Computed values

V_O defect decorated with H and F in the vicinity of the a-SiO2-on-a-InGaZnO4 interface (structural model 2), 2.3 Å from interface 1 on the amorphous InGaZnO4 side / HISS (remark: one site in one model; the defect moves or rebonds away from this site; an unsure charge correction; a lower structure may be missing; not checked against measurements) / passivation reaction energy (negative if exothermic) exchanging atoms with H2 molecules and F2 molecules (Fermi level at mid-gap of amorphous InGaZnO4): -3.27 eV / passivation reaction energy (negative if exothermic) from HF (Fermi level at mid-gap of amorphous InGaZnO4): -0.23 eV
an O vacancy with added H and F near the interface of amorphous Al2O3 on amorphous InGaZnO4, 0.2 Å into the amorphous InGaZnO4 from interface 1 / HSE06 (remark: one site in one model; a lower structure may be missing; not checked against measurements) / passivation reaction energy (negative if exothermic) exchanging atoms with H2 molecules and F2 molecules (Fermi level at mid-gap of amorphous InGaZnO4): -4.84 eV / passivation reaction energy (negative if exothermic) from HF (Fermi level at mid-gap of amorphous InGaZnO4): -1.93 eV